Calculations on W at a symmetric tilt GB (Σ11, GB plane (113), rotation axis [1-10]) in Mo (bcc) (occupying Mo lattice sites, 3.04 solutes per nm²) with PBEsol + Landauer transport (remark: the same calculation in r2SCAN missed its lab check on pure metals' clean boundaries; the solute hardly binds there; the solute's site lies off the boundary plane; may not be converged) yield a specific resistance added to the clean boundary's of 0.014 fΩ m², a specific resistance of 0.830 fΩ m², a mean electron reflection probability of 51.1 % and a Landauer conductance per area of 0.6153 ×10¹⁵ S/m².

With LAK + Landauer transport, we obtain for Ni substituting for Al at the Σ5 (210)[001] symmetric tilt grain boundary in L12 Al3Sc (2.68 solute atoms per nm²) (remark: the same calculation in r2SCAN missed its lab check on pure metals' clean boundaries; may not be converged) a specific resistance added to the clean boundary's of 0.97 fΩ m², a specific resistance of 2.53 fΩ m², a mean electron reflection probability of 59.2 % and a Landauer conductance per area of 0.2343 ×10¹⁵ S/m².

Calculations on the Si_Al defect at the Σ9 (221)[1-10] symmetric tilt GB in CsCl-type RuAl (areal solute density 3.75 atoms/nm²) with LAK + Landauer transport (remark: the same calculation in r2SCAN missed its lab check on pure metals' clean boundaries; may not be converged) yield a specific resistance added to the clean boundary's of 0.008 fΩ m², a specific resistance of 0.909 fΩ m², a mean electron reflection probability of 55.6 % and a Landauer conductance per area of 0.6116 ×10¹⁵ S/m².

With r2SCAN + Landauer transport, we obtain for P impurity at the hcp Ru (11-24)[1-100] symmetric tilt GB (interstitially segregated, 3.1 solute atoms per square nanometre) (remark: this method missed its lab check on pure metals' clean boundaries; may not be converged) a specific resistance added to the clean boundary's of -0.102 fΩ m², a specific resistance of 0.641 fΩ m², a mean electron reflection probability of 53.0 % and a Landauer conductance per area of 0.8274 ×10¹⁵ S/m².

Calculations on interstitial C at the Σ75 (3 -4 0)/(2 -11 10) 52.2° asymmetric grain boundary in CsCl-type NiAl (ML-potential energy ranking 56 of 108 (1 = lowest energy), solute loading 0.81 atoms per nm²) with r2SCAN + Landauer transport (remark: this method missed its lab check on pure metals' clean boundaries; may not be converged) yield a specific resistance added to the clean boundary's of 0.138 fΩ m², a specific resistance of 0.860 fΩ m², a mean electron reflection probability (incident from the (3 -4 0) grain) of 46.7 %, a mean electron reflection probability (incident from the (2 -11 10) grain) of 47.2 % and a Landauer conductance per area of 0.5463 ×10¹⁵ S/m².

Calculations on Si substituting for Cu at the (211) twin boundary in θ-CuAl2 (areal solute density 2.71 atoms/nm²) with LAK + Landauer transport (remark: the same calculation in r2SCAN missed its lab check on pure metals' clean boundaries; may include another fault beside the boundary; may not be converged) yield a specific resistance added to the clean boundary's of 0.099 fΩ m², a specific resistance of 1.05 fΩ m², a mean electron reflection probability of 49.4 % and a Landauer conductance per area of 0.4718 ×10¹⁵ S/m².

With LAK + Landauer transport, we obtain for Al at the Σ5 (210)[001] symmetric tilt grain boundary in fcc Cu (occupying Cu lattice sites, 7.0 solutes per nm²) (remark: the same calculation in r2SCAN missed its lab check on pure metals' clean boundaries; may not be converged) a specific resistance added to the clean boundary's of 0.080 fΩ m², a specific resistance of 0.225 fΩ m², a mean electron reflection probability of 20.6 % and a Landauer conductance per area of 0.9163 ×10¹⁵ S/m².

With r2SCAN + Landauer transport, we obtain for H at the symmetric Σ11 (113)[1-10] tilt GB in face-centered cubic Rh (interstitially segregated, 1.19 solute atoms per square nanometre) (remark: this method missed its lab check on pure metals' clean boundaries; may not be converged) a specific resistance added to the clean boundary's of 0.004 fΩ m², a specific resistance of 0.198 fΩ m², a mean electron reflection probability of 31.9 % and a Landauer conductance per area of 1.608 ×10¹⁵ S/m².